Simulation summary

With PBEsol, we obtain for lanthanum diselenide (LaSe2) (Pma2, No. 28) a mean atomic volume of 25.0 Å³ per atom. Calculations on caesium tin iodide (CsSnI3) (Cmcm, No. 63) with HSE06 yield a heat of formation of -1.09 eV per atom.